DFT results

clean TiN(100), reaction [C6H13S]* + Ru(tmm)(CO)3 → [C6H13S]Ru(tmm)(CO)2* + CO (Ru(tmm)(CO)3 = tricarbonyl(trimethylenemethane)ruthenium) at a full inhibitor layer of hexanethiol (bound by HexSH → C6H13S* + ½ H2; 5.6 per nm²), 1.78 nm² cell, gas at 10 Pa / transition-state theory on r2SCAN+rVV10 (remark: not checked against measurements; from a constrained structure, not a true saddle; its electronic state is in doubt; the final products' energy is unknown; with estimated vibrations) / log10(r_net / s⁻¹) per site at 150 °C, competing reactions neglected: -79.6 / log10(r_net / s⁻¹) per site at 250 °C, competing reactions neglected: -64.8 / log10(r_net / s⁻¹) per site at 350 °C, competing reactions neglected: -54.8
amorphous Si3N4, surface groups: 4.3 NH2/nm² + 4.3 NH/nm², reaction N-H* + Ru(tmm)(CO)3 → N-Ru(CO)3(tmm·H)* (Ru(tmm)(CO)3 = tricarbonyl(trimethylenemethane)ruthenium) at a full inhibitor layer of benzotriazole (bound by benzotriazole + NH2* → C6H4N3* + NH3; 3.4 per nm²), less one molecule per cell,, 1.16 nm² cell, gas at 10 Pa / transition-state theory on rev-vdW-DF2//r2SCAN+rVV10 (remark: not checked against measurements; from a constrained structure, not a true saddle; its edge-sharing tetrahedra may be unusually reactive; one patch of a glass that a learned potential made; the product can fall back, so it assumes a further step that takes 1 s; the slab has a lower form; the true top may be higher; with estimated vibrations) / log10(r_net / s⁻¹) per site at 150 °C, competing reactions neglected: -21.7 / log10(r_net / s⁻¹) per site at 250 °C, competing reactions neglected: -20.1 / log10(r_net / s⁻¹) per site at 350 °C, competing reactions neglected: -19.0
bare W(110), reaction Hf(MeCp)2Me(OMe) → Hf(MeCp)2(OMe)* + Me* (Hf(MeCp)2Me(OMe) = methoxo(methyl)bis(methylcyclopentadienyl)hafnium) at a full inhibitor layer of butanal (bound by butanal → C4H7O* + ½ H2; 4.0 per nm²), 1.48 nm² cell, gas at 10 Pa / transition-state theory on rev-vdW-DF2//r2SCAN+rVV10 (remark: not checked against measurements; an unconfirmed saddle; the product can fall back, so it assumes a further step that takes 1 s; with estimated vibrations) / log10(r_net / s⁻¹) per site at 150 °C, competing reactions neglected: -32.3 / log10(r_net / s⁻¹) per site at 250 °C, competing reactions neglected: -29.4 / log10(r_net / s⁻¹) per site at 350 °C, competing reactions neglected: -27.5
amorphous SiO2 with 4.1 Si-CH3 per nm², reaction BuSH → SBu* + H* (by S-H scission, opening one of the surface's Si-O bonds; BuSH = butanethiol), 1.45 nm² cell, gas at 10 Pa / transition-state theory on optB88-vdW//r2SCAN+rVV10 (remark: r2SCAN+rVV10 missed its lab check on sticking probabilities; may include the release of crowding strain; one patch of a glass that a learned potential made; the product can fall back, so it assumes a further step that takes 1 s; the slab may have a lower form) / log10(r_net / s⁻¹) per site at 150 °C, competing reactions neglected: -12.7 / log10(r_net / s⁻¹) per site at 250 °C, competing reactions neglected: -13.0 / log10(r_net / s⁻¹) per site at 350 °C, competing reactions neglected: -13.2 / log10(r_net / s⁻¹) per site at 450 °C, competing reactions neglected: -13.3